Calculated properties

DFT-r2SCAN gives the recoil ejection of O from the surface of fluorinated monoclinic HfO2(001), with 7.6 bridging F per nm² (O bonded to 2 Hf atoms of the slab and 0.21 Å lower than the highest atom, initial velocity along the outward normal, 1.06 nm² supercell, T = 0 K) (remark: on a coarse k-mesh that may miss the band edges) a theoretical band gap of the slab (before the kick) of 4.82 eV. DD-r2SCAN gives Au replacing Si (Au_Si) in alpha-quartz SiO2 (total magnetic moment 0 μB for q = -1 and 1 μB for q = -2) (remark: a lower electronic state was found; such values missed their lab check) a vertical emission energy if radiative (electron capture at charge -1) of 0.55 eV, a vertical photoionization energy (electron release from charge -2) of 5.33 eV, a vertical emission energy if radiative (hole capture at charge -2) of 5.25 eV and a vertical photoionization energy (hole release from charge -1) of 10.03 eV.